Computed values

* ScGeSbO6 [P42nm], Ge_Sb: r²SCAN with HSE06 band edges (remark: further charges may be stable) transition level above valence band (0/-1) 0.97 eV, transition level below conduction band (0/-1) 2.82 eV